DFT results

amorphous InGaZnO₄ generated with a cooling rate of 270 K/ps, O atom (neighbours Ga at 1.80 Å (which has 4 O), Zn at 1.93 Å (5 O), In at 2.10 Å (6 O)), quenched, defect-free, sample ID 2, 1 eV broadening applied, energy calibrant: measured ZnO peak by r2SCAN with half a core hole (remark: such values missed their lab check; a learned potential made the glass) -> oxygen K-edge XAS onset (0.25 Mb cross-section threshold) 531.93 eV, O K-edge XAS centroid (528–548 eV) 539.03 eV, X-ray absorption peak energy Ep (O K edge, 1st of 2 peaks) 536.9 eV, O K-edge photoabsorption peak location (no. 2 of 2) 542.8 eV